Calculated properties

crystal	symmetry	case	functional	remark	result
Ag3AsS4 (silver thioarsenate)	Pmn21, No. 31	point defect N_S, on the 2a site, fractional coordinates 0, 0.1, 0.61	r2SCAN with HSE06 band edges	-	N_unpaired (q = 0) 1; N_unpaired (q = -1) 0.00
Sr4As2O	I4/mmm, No. 139	point defect Va_O	r2SCAN+rVV10 with HSE06 band edges	further charges may be stable	N_unpaired (q = +2) 0.00; N_unpaired (q = +1) 1; N_unpaired (q = 0) 0.00
Li2GeO3 (lithium metagermanate)	Cmc21, No. 36	point defect Ge_i	r2SCAN with HSE06 band edges	further charges may be stable	N_unpaired (q = +4) 0.00; N_unpaired (q = +3) 1; N_unpaired (q = +2) 0.00; N_unpaired (q = 0) 0.00
AgZnInTe3	Cm, No. 8	point defect Va_Zn	r2SCAN+rVV10 with HSE06 band edges	further charges may be stable	N_unpaired (q = -1) 1; N_unpaired (q = -2) 0.00